Within HSE06, a neutral O-site vacancy (V_{O}) (2-fold site) in AlNiO4Sc (space group Imma) (cell size N_atoms = 28) (remark: not the ground state) is found to have a theoretical maximum bandgap in the neighbourhood of the Fermi energy of 1.573 eV, a theoretical energy gap between occupied and unoccupied states of 1.573 eV, a net spin magnetisation per cell of 8 μ_B and a maximum spin magnetic moment on a single atom of 1.731 μ_B.

Within r2SCAN, ZrNbN (space group P4/nmm) is found to have a theoretical band-gap energy of 0.00 eV.

A neutral N-site vacancy (v_{N}) (next to 3 Ti, 1 V and 2 Zr) in N4Ti2VZr (space group F222) (cell size N_atoms = 32) was studied in r2SCAN, where its DOS near EF (about ±0.4 eV) equals 0.375 states/eV per atom, its spin polarization ratio near the Fermi energy equals -3.76 %, its net spin magnetisation per cell equals 1.511 μ_B and its maximum spin magnetic moment on a single atom equals 1.820 μ_B.

Within PBEsol, LaNNiSi (space group P4/nmm) is found to have a C33 of 288.0 GPa, a C44 of 78.41 GPa, a Poisson's ratio from the Hill-averaged bulk and shear moduli of 0.296, a longitudinal acoustic velocity (polycrystalline average) of 6.066 km s⁻¹, an aggregate shear-wave velocity VS of 3.263 km s⁻¹ and a Debye temperature (elastic) of 440.7 K.

the CaMgSb2(100) surface (space group Pmmn) (t_film = 8.7 Å) was studied in HISS, where its valence band maximum below the vacuum level equals 4.09 eV.

A sheet of SnTe4Zr (space group Cmc2_1) (number of layers: 2) was studied in r2SCAN+D3(BJ), where its valence band maximum below the vacuum level equals 4.69 eV.

Within MEAM (force field), Co3Cu (space group P4/mmm) is found to have a C44 of 84.82 GPa, a Poisson's ratio from the Hill-averaged bulk and shear moduli of 0.315, a longitudinal acoustic velocity (polycrystalline average) of 5.747 km s⁻¹, an aggregate shear-wave velocity VS of 2.987 km s⁻¹ and a Debye temperature (elastic) of 443.0 K.

Within LDA, the wurtzite magnesium sulfide(11-20) surface (t_film = 6.0 Å) is found to have a theoretical band-gap energy of 3.00 eV.

N8NbO4Si7 (space group P1) (widely separated impurity pair) was studied in MACE-MPA-0 (machine-learned potential) (remark: doubtful: the cell isn't fully relaxed), where its E_int of the pair (< 0 for attraction) equals -0.427 eV.

Within r2SCAN, Pt substituting for Pd (site 3 of 3) in Pd5Zn6 (space group C2/m) (1 in 15) is found to have a length of lattice vector a of 7.224 angstrom, a lattice parameter b of 12.90 angstrom, a unit-cell parameter c of 4.320 angstrom, an average distance from the dopant site to its 14 nearest neighbors of 2.790 angstrom and a ΔV/V (per-atom volumes) of 0.117 %.

A neutral F interstitial in Sn7SiGe8 (space group P1) (32-atom cell, from the pure elements) was studied in AM05 (remark: doubtful: it includes the strain energy of another functional's geometry), where its formation energy equals -2.52 eV.

Within r2SCAN+D3(BJ)-ATM, the Ag2InSSe2(010) surface (space group Cc) (t_film = 12.5 Å) (remark: doubtful: it includes the strain energy of another functional's geometry) is found to have a surface energy γ of 0.51 J/m^2.